DFT results

SrCd2Sb2 (space group P-3m1, #164), temperature: 600, bands: hse06, carriers: holes, doping: 19
functional: strained cells' levels (r2SCAN, without spin-orbit coupling)
holes' deformation potential: 2.1 eV

YGeSbTe4 (space group Cm)
functional: strained cells' levels (r2SCAN, without spin-orbit coupling)
holes' deformation potential: 2.1 eV

CdSb2Te4 (space group R-3m, #166), temperature: 600, bands: hse06, carriers: holes, doping: 19
functional: strained cells' levels (r2SCAN, without spin-orbit coupling)
holes' deformation potential: 4.8 eV

MgCd2Sb6 (space group I4122, #98), temperature: 600, bands: hse06, carriers: holes, doping: 19
functional: strained cells' levels (r2SCAN, without spin-orbit coupling)
holes' deformation potential: 0.8 eV

CuSbTe2 (space group C2/m, #12)
functional: strained cells' levels (r2SCAN, without spin-orbit coupling)
holes' deformation potential: 2.9 eV

La3Cu3Bi4 (space group I-43d), temperature: 900, bands: hse06, carriers: holes, doping: 19
functional: strained cells' levels (r2SCAN, without spin-orbit coupling)
holes' deformation potential: 1.4 eV

PbLaInTe3 (space group Imm2, #44), temperature: 600, bands: hse06, carriers: holes, doping: 19
functional: strained cells' levels (r2SCAN, without spin-orbit coupling)
holes' deformation potential: 2.5 eV

HgCdIn4Se8 (space group F-43m, #216), temperature: 600, bands: hse06, carriers: holes, doping: 19
functional: strained cells' levels (r2SCAN, without spin-orbit coupling)
holes' deformation potential: 1.1 eV

Sr2GeI2 (space group P21/m, #11), temperature: 600, bands: hse06, carriers: holes, doping: 19
functional: strained cells' levels (r2SCAN, without spin-orbit coupling)
holes' deformation potential: 1.7 eV

Se3S (space group P3121, #152), temperature: 600, bands: hse06, carriers: holes, doping: 19
functional: strained cells' levels (r2SCAN, without spin-orbit coupling)
holes' deformation potential: 1.4 eV

AuAlTe2 (space group I-42d), temperature: 600, bands: hse06, carriers: holes, doping: 19
functional: strained cells' levels (r2SCAN, without spin-orbit coupling)
holes' deformation potential: 1.7 eV

ordered Mg0.75Cd0.25Sb2 (space group P1, #1)
functional: strained cells' levels (r2SCAN, without spin-orbit coupling)
holes' deformation potential: 0.7 eV

Ag2ZnGeS4 (space group I-42m), temperature: 900, bands: hse06, carriers: holes, doping: 19
functional: strained cells' levels (r2SCAN, without spin-orbit coupling)
holes' deformation potential: 2.7 eV

HgZn2Sb3 (space group P21/c, #14)
functional: strained cells' levels (r2SCAN, without spin-orbit coupling)
holes' deformation potential: 1.9 eV

ordered Hg0.5Zn0.5Te (space group Pna21, #33)
functional: strained cells' levels (r2SCAN, without spin-orbit coupling)
holes' deformation potential: 2.7 eV

ScAlCO (space group R-3m, #166), temperature: 300, bands: hse06, carriers: holes, doping: 19
functional: strained cells' levels (r2SCAN, without spin-orbit coupling)
holes' deformation potential: 4.9 eV